Calculated properties

ZrTi3Si4 (space group #6) by PET-OMAD-S (machine-learned potential) → E_f -0.9 eV/atom
TiMo3CN3 (space group #156), under biaxial strain of +0.8% in the (0001) plane by r²SCAN → ε⊥ (normal to the (0001) plane) -0.365 %
W3Ag (space group Cmmm) by WC (remark: doubtful: it includes the strain energy of another functional's geometry) → E_f 0.3 eV/atom
Hg6S3Te2Se (space group #157) by HSEsol → calculated energy gap 0.0 eV
stannite-type Cu2ZnSnSe4, under biaxial strain of +2.4% in the (001) plane by PBE → energy relative to the unstrained structure 5.262 meV atom⁻¹, half-trace of the in-plane stress tensor (compression negative) 1.457 GPa
Na4Cl3Br (space group #139), under biaxial strain of +0.75% in the (100) plane by PBE → lowest zone-centre optic mode frequency (negative when imaginary) 70.65 1/cm, orientationally averaged electronic relative permittivity εr,∞ 2.560, directionally averaged long-wavelength refractive index 1.600
TaAsO (space group #14) by MACE-MPA-0 (machine-learned potential) → average volume per atom 16 Å³/atom
SrPb3 (space group #221), under biaxial strain of -1% in the (001) plane by PBEsol (remark: doubtful) → electronic density of states near the Fermi level (within about 0.2 eV) 0.441 states/eV per atom, average Fermi velocity 4.687 10⁵ m/s, energy relative to the unstrained structure 1.041 meV atom⁻¹
Li2NF (space group #187), pressure: 5 GPa by PET-OMat-S (machine-learned potential) → average volume per atom 8 Å³/atom
CdNi3O4 (space group #12) by SevenNet-l3i5 (machine-learned potential) → average volume per atom 10 Å³/atom
TaNb3N4 (space group #5), [100], [001] shear strain component = +1.5% by PBE (remark: doubtful: the k-points may have missed a band edge, or a crossing of bands) → CBM effective mass 0.51 m₀
Nb2Cr2CN (space group P4mm), -1.5% uniaxial strain along [100] by LDA → average volume per atom 11 Å³/atom